When indium at the carbon position (In_C) in 4H-SiC (2b site, CN = 4 (Si), d_avg = 1.88 Å) is calculated with DD-RSH-CAM (remark: this method missed its lab check), the upper limit of the stable charge-state range is 4 e and the minimum stable charge state is -1 e.